HSE gives the (110) Dy3InS6 surface (Pnnm, #58) (In2S3 (out of In2S4) termination above S, from the bulk band edges) (remark: 4f levels left out) an ionisation energy of 6.8 eV.

r²SCAN gives a neutral missing carbon atom in CPbTm3 (Pm-3m, #221) (C-rich limit) a formation energy before relaxation of 2.70 eV.

HSE predicts that Ge migration by the interstitial mechanism in SiC (4H, charge 0) (remark: this method missed its lab check) has an activation energy for migration in the (0 0 1) plane of 1.98 eV.

r²SCAN+rVV10 predicts that BiIrS2 (P3m1) has a volume of 21 Å³ per atom.

r²SCAN with HSE06 band edges predicts that a missing silicon atom in BaP10Si7 (P1, #1) (1a site at (0.49, 0.64, 0.52)) (remark: further charges may be stable) has a (2+/0) defect level above the top of the valence band of 0.12 eV, a (2+/0) defect level below the bottom of the conduction band of 1.26 eV, a (0/2-) defect level above the top of the valence band of 1.11 eV and a (0/2-) defect level below the bottom of the conduction band of 0.27 eV.

r²SCAN with HSE06 band edges gives a magnesium-on-copper antisite defect in Cu2MgS4Si (Pmn21, #31) (remark: further charges may be stable) an unpaired electron count at charge +1 of 0.00 and an unpaired electron count at charge 0 of 1.

r²SCAN with HSE06 band edges gives a lithium substitutional on strontium in double perovskite strontium magnesium tungstate (I4/m, #87) a full width at half maximum of the emission band at 300 K for electron capture at charge 0 of 0.71 eV.

r²SCAN predicts that the (010) Ge2LaRh surface (Cmcm, #63) (Ge termination above La) has a shift of the outer Ge atoms toward the vacuum, relative to the slab midplane of -0.15 Å.

r²SCAN predicts that a missing tellurium atom complexed with a chlorine substitutional on tellurium in zinc-blende cadmium telluride (F-43m, #216) (remark: the host may rearrange around Cl_Te–v_Te(+1)) has a metastable (2+/+) defect level above the top of the valence band of 0.00 eV.

HSE predicts that a titanium substitutional on hafnium complexed with an aluminum substitutional on hafnium in o-hafnium oxide (Pca21, #29) has a (0/-) defect level above the top of the valence band of 1.02 eV, a (0/-) defect level below the bottom of the conduction band of 5.06 eV, a (-/2-) defect level above the top of the valence band of 4.02 eV, a (-/2-) defect level below the bottom of the conduction band of 2.06 eV, a (2-/3-) defect level above the top of the valence band of 5.31 eV and a (2-/3-) defect level below the bottom of the conduction band of 0.77 eV.

r²SCAN gives the (010) BiCGaY4 surface (Cmcm, #63) (Y termination above Y and Bi) an E_vac − E_F of 2.9 eV.

r²SCAN predicts that the (100) surface of SrNiSn3 (I4mm) (ending in SrNiSn3 over SrNiSn3) has an E_surf of 0.6 J/m².

r²SCAN predicts that the (110) B3Cr5 surface (I4/mcm, #140) (a half-occupied layer of Cr termination above B) has an E_vac − E_F of 4.4 eV. Measurements on B3Cr5 (I4/mcm) find a work function of 2.72 eV (thermionic emission).

r²SCAN gives P on Si's site next to P on Si's site in HfSiO4 (I41/amd) a (2+/0) defect level above the top of the valence band of 4.60 eV and a (0/2-) defect level above the top of the valence band of 5.15 eV.

r²SCAN gives a (11-1) slab of sodium orthothioborate (Na3BS3) (C2/c, #15) (S termination above Na, from the bulk band edges) a CBM depth below vacuum of 2.1 eV.

r²SCAN with HSE06 band edges gives Al on Si's site in Mg2SiSe4 (Pnma) (remark: further charges may be stable) a full width at half maximum of the emission band at 300 K for electron capture at charge 0 of 0.42 eV.